First-principles data

Within r²SCAN, Al on Si's site near the interface of SiO2 on the polar faces of 4H-SiC (5.9 Å into the 4H-SiC from interface 1, the Si face, (0001), of 4H-SiC against SiO2, at a site bonded to 4 C) (remark: one site in one model; the same calculation in HSE06 missed its lab check) is found to have a defect level (0/-1) above EV of 4H-SiC of 0.28 eV.